First-principles data

Task: estimate the r2SCAN+rVV10 result for a neutral missing Cd atom (VCd) in Cd<sub>6</sub>Te<sub>5</sub>S (Cm) (Cd-rich).
Answer: defect formation enthalpy ΔH<sub>f</sub> 2.69 eV

Task: estimate the r2SCANh result for AlTaO3 (Cm).
Answer: heat of formation -2.93 eV per atom

Q: What does HSE06 hybrid DFT give for NaBaHfSbO6 (F-43m)?
A: The calculated minimum direct band gap is 5.36 eV, the ρ is 6.96 g/cc and the formation energy ΔE<sub>cp</sub> relative to the most competing phases is 21 meV per atom.

Task: estimate the HSE06 hybrid DFT result for PbCu2SiS4 (Ama2).
Answer: V/N 20.4 Å³ per atom